Task: estimate the transition-state theory on ωB97M-V//r²SCAN+rVV10 result for the reaction O-H* + TiCl4 → O-TiCl3* + HCl at a full inhibitor layer of acetic acid (bound by AcOH + OH* → C2H3O2* + H2O; 3.4 per nm²) on a-SiO2 (4.1 OH/nm²) (at a gas pressure of 10 Pa, in a 1.45 nm² simulation cell) (remark: not checked against measurements; one patch of a glass that a learned potential made; the slab has a lower form; with estimated vibrations).
Answer: activation energy of the reaction from the adsorbed state, from the local Arrhenius slope at 250 °C 1.41 eV, log10 of the first-order rate constant for reaction of the adsorbed species, in s⁻¹, at 250 °C -0.5, log10 k_r (reverse reaction, k_r in s⁻¹) at 250 °C 6.2 and log10 of the reactive sticking coefficient at 250 °C -9.9